Calculated properties

compound & space group & system & method & remark & result \\
\hline
monoclinic AlGa$_{3}$In$_{2}$Sb$_{5}$As & Cm & - & r2SCAN+D4 & doubtful: it includes the strain energy of another functional's geometry & E$_{form}$ -0.21 eV per atom \\
R8 Sn & R-3 & (11-20) surface, 7.0 Å film, hydrogen-capped & GGA-PBEsol & - & IP 4.71 eV \\